Computed values

La2Cu3Ga6 (P-62m) | PET-OMat-S (machine-learned potential) | formation energy: -0.42 eV/atom